Computed values

crystal, symmetry, system, method, remark, longitudinal wave speed cL in a polycrystal [km/s], S-wave velocity of the polycrystalline material [km/s], Debye temperature derived from elastic moduli [K]
La2Zr2S7, Fd-3m, -, SevenNet-l3i5 (machine-learned potential), -, 5.180, 2.513, 286.8
CsH, Fm-3m, on the lattice of RbH, PET-OMat-S (machine-learned potential), -, 2.695, 1.458, 160.1
ScAgIn2, Fm-3m, -, LDA, -, 3.671, 1.582, 196.9
Cr2TaHfC4, P2/m, -, PBEsol, not the ground state, 6.793, 4.002, 613.5
Cu4P6N12O, I-43m, -, PET-OMat-S (machine-learned potential), -, 7.342, 3.686, 548.9
ScPtAgAl, F-43m, keeping the ScPtCuAl lattice, MACE-MPA-0 (machine-learned potential), -, 4.885, 1.955, 263.6
Fe9Co2Pd, P4/mmm, -, r2SCAN, -, 6.048, 3.298, 478.8
V6NiGe, Pm-3, -, SevenNet-l3i5 (machine-learned potential), -, 5.896, 2.497, 355.9
Sr3SnS, Pm-3m, -, optB86b-vdW, -, 4.136, 2.481, 249.1
Mg3Y4Fe2, P2/m, -, PBEsol, -, 4.304, 2.347, 272.5
WRh3, Pm-3m, -, PBEsol, -, 6.137, 3.460, 476.6
CsCl-type LaIn, -, -, MACE-MPA-0 (machine-learned potential), -, 3.128, 1.451, 155.0
CrMn2Ni, Fm-3m, -, PET-OMat-S (machine-learned potential), doubtful: the cell is unstable against strain in DFT, 5.204, 2.540, 367.9
Sc3BiN, Pm-3m, keeping the Sc3InN lattice, PET-OMat-S (machine-learned potential), -, 4.842, 2.488, 317.2
Zr3NbN, Pm-3m, -, PET-OMat-S (machine-learned potential), -, 5.838, 2.999, 379.8
MgCdGe, F-43m, -, LDA, -, 4.060, 2.052, 248.3
HfAgZn2, Fm-3m, keeping the LaAgZn2 lattice, MACE-MPA-0 (machine-learned potential), -, 1.680, 0.758, 91.44
MnFe2Co, I4/mmm, -, PBEsol, doubtful, 6.457, 3.943, 591.7
CrMn2Fe, Fm-3m, -, MEAM (force field), doubtful: the cell is unstable against strain in DFT, 5.768, 3.024, 438.4
Rh7Ag, Fm-3m, -, GFN1-xTB (tight binding), -, 4.571, 2.033, 278.1
Fe2Pt7, Fmmm, -, r2SCAN, -, 4.413, 2.158, 294.1
PdAl2, Fm-3m, -, PET-OMat-S (machine-learned potential), -, 5.191, 2.056, 267.2
Cr5Fe3, Cmmm, -, PBEsol, -, 7.112, 3.796, 568.6
Nb2TaMo, Fm-3m, keeping the Nb2WMo lattice, SevenNet-l3i5 (machine-learned potential), -, 4.906, 1.625, 213.6